Crystal; Space group; Case; Method; Result
Ta5Fe4Cu; P4/mmm; -; optB88-vdW; "mean density of states in a window of roughly ±0.2 eV centred on E_F 0.770 states/eV per atom; DOS spin polarization near E_F 49.05 %; maximum local spin moment 1.070 μB"
Pt3AgCu4; Pmm2; uniaxial [010] strain of -3%; rVV10; mean density of states in a window of roughly ±0.2 eV centred on E_F 0.493 states/eV per atom
Ni4Cu3; I4/mmm; -; WC; "mean density of states in a window of roughly ±0.2 eV centred on E_F 1.125 states/eV per atom; DOS spin polarization near E_F -61.63 %; maximum local spin moment 0.411 μB"
MnFe6Pt; Pmm2; in the unit cell of MnFe6Ni; r2SCAN; "mean density of states in a window of roughly ±0.2 eV centred on E_F 0.575 states/eV per atom; DOS spin polarization near E_F -45.64 %; maximum local spin moment 3.333 μB"
LiRuPb2O6; I4/m; -; rMS-RPBEl; mean density of states in a window of roughly ±0.2 eV centred on E_F 0.342 states/eV per atom
CaAu5Si2; Immm; uniaxial [010] strain of +1%; LDA; "mean density of states in a window of roughly ±0.2 eV centred on E_F 0.319 states/eV per atom; strain energy E_s 0.906 meV/atom; uniaxial stress (+ tensile, − compressive) 1.602 GPa"
Ta; Fm-3m; -; TPSS; "mean density of states in a window of roughly ±0.2 eV centred on E_F 1.226 states/eV per atom; average v_F 5.540 10⁵ m/s"
TiZnCd2; P4/mmm; in the unit cell of TiZnIn2; PBEsol; "mean density of states in a window of roughly ±0.2 eV centred on E_F 0.942 states/eV per atom; average v_F 3.143 10⁵ m/s; maximum local spin moment 0.000 μB; Poisson's ratio ν_H in the Hill approximation 0.322; longitudinal wave speed c_L in a polycrystal 3.991 km/s; polycrystalline transverse sound velocity 2.043 km/s"
W4AlGeC2; P-6m2; -; SCAN; mean density of states in a window of roughly ±0.2 eV centred on E_F 0.522 states/eV per atom
palladium(II) selenide; P63/mmc; -; r2SCAN; mean density of states in a window of roughly ±0.2 eV centred on E_F 0.488 states/eV per atom
WVPd4; P4/mmm; -; SCAN; mean density of states in a window of roughly ±0.2 eV centred on E_F 0.860 states/eV per atom
La4PdPS2; P2/m; -; LDA; mean density of states in a window of roughly ±0.2 eV centred on E_F 0.612 states/eV per atom